Computed values

LuAlB2O6 (R-3, #148) by DFT (PBEsol) => K_0 184 GPa
SrZrP2O8 (P-3m1) by MACE-MPA-0+D3(BJ) (machine-learned potential) => K_0 69 GPa
hafnium manganese rhodium germanide (HfMnRhGe) (F-43m, #216) by DFT (r2SCAN) => K_0 207 GPa
HfTi2C4 (Immm) by MACE-MPA-0 (machine-learned potential) => K_0 286 GPa
Hf3C2 (P-3m1) by DFT (r2SCAN) => K_0 168 GPa
strontium tin selenide (Sr3SnSe) (Pm-3m, #221) by vdW-DF2 => K_0 26 GPa
silver aluminum sulfide (AgAl2S4) (P-42m, #111) by DFT (r2SCAN) => K_0 46 GPa
gold aluminum gallium oxide (Au2AlGaO4) (R-3m, #166) by hybrid DFT (HSE06) => K_0 185 GPa
CdGeTe (P3m1, #156) by r2SCAN+rVV10 => K_0 44 GPa
ruthenium gallium boride (Ru3Ga2B2) (Cmmm, #65) by DFT (r2SCAN) => K_0 244 GPa
copper germanium telluride (Imm2, #44), pressurized to 2 GPa by PET-OMat-S (machine-learned potential) => K_0 58 GPa
TiTa4Mo intermetallic (F-43m, #216) by PET-OMat-S (machine-learned potential) => K_0 171 GPa